DFT results

At the r2SCAN+rVV10 level, Pm-3n Nb3Te(110) on Pnma CaTiO3(100) (remark: this method failed a lab check: work of separation) shows a work per unit area to separate the interface into two free surfaces of 2.30 J m⁻². According to r2SCAN+rVV10, I4_1/a SrWO4(001) covered by Fm-3m KF(100) has a work per unit area to separate the interface into two free surfaces of 0.553 J m⁻², a shortest distance across the interface of 2.49 angstrom and an interface dipole (ID) of -1.50 eV. According to r2SCAN+rVV10, P6_3/mmc C(0001) covered by P6_3/mmc Sr(0001) has a work per unit area to separate the interface into two free surfaces of 0.965 J m⁻², a shortest distance across the interface of 2.91 angstrom and a ΔΦ (Sr relative to C) of -1.45 eV. According to r2SCAN+rVV10 with HSE06 band edges, a film of Fm-3m Al(111) on Cm B4C(010) (remark: this method failed a lab check: a barrier's change between two metals on one substrate) has an n-type barrier height of 1.87 eV and a p-type barrier height of 1.92 eV. At the HSE06 + SOC level, the InAs/In0.3125Al0.6875As0.375Sb0.625 interface grown on InP(001) shows a CBM of In0.3125Al0.6875As0.375Sb0.625 relative to InAs of 1.16 eV, a VBM of InAs relative to In0.3125Al0.6875As0.375Sb0.625 of -0.306 eV, a calculated E_g(InAs) of 0.319 eV and a calculated E_g(In0.3125Al0.6875As0.375Sb0.625) of 1.17 eV. According to r2SCAN+rVV10, monolayer PtTe2 on HfSiS has an unrelaxed W_sep of 0.332 J m⁻², an interlayer distance of 3.17 angstrom, a work function Φ of the contact of 4.74 eV and an E_vac(with sheet) − E_vac(without sheet) of 0.0136 eV. According to r2SCAN+rVV10, I-42d CuBS2(101) covered by R-3c LaAlO3(11-20) has a work per unit area to separate the interface into two free surfaces of 1.14 J m⁻², a shortest distance across the interface of 1.92 angstrom and an interface dipole (ID) of -0.673 eV. According to r2SCAN+rVV10, Pc Ag2ZnSiS4(010) covered by P4/nmm SrHCl(001) has a work per unit area to separate the interface into two free surfaces of 0.284 J m⁻², a shortest distance across the interface of 3.16 angstrom and an interface dipole (ID) of 0.0668 eV. According to r2SCAN+rVV10, Pnma Sb2Se3(100) covered by P-62m CaP(10-10) has a work per unit area to separate the interface into two free surfaces of 0.979 J m⁻², a shortest distance across the interface of 2.59 angstrom and an interface dipole (ID) of -1.66 eV. At the HSE06 + SOC level, the GaSb0.125As0.875/In0.5Al0.25Ga0.25P interface grown on GaAs(001) shows a CBM of In0.5Al0.25Ga0.25P relative to GaSb0.125As0.875 of 0.336 eV, a VBM of GaSb0.125As0.875 relative to In0.5Al0.25Ga0.25P of 0.809 eV, a calculated E_g(GaSb0.125As0.875) of 1.06 eV and a calculated E_g(In0.5Al0.25Ga0.25P) of 2.20 eV. At the r2SCAN+rVV10 with HSE06 band edges level, a HfS2/ZrS2 van der Waals heterostructure (remark: this method failed a lab check: barrier for holes) shows a VBM of ZrS2 relative to HfS2 of -0.109 eV. At the r2SCAN+rVV10 with HSE06 band edges level, the Imma Zn2SnO4(101) [spinel (111)]/F-43m SiC(111)B heterojunction, fit 3 shows a VBM of Zn2SnO4 relative to SiC of -2.26 eV and a CBM of Zn2SnO4 relative to SiC of -1.67 eV.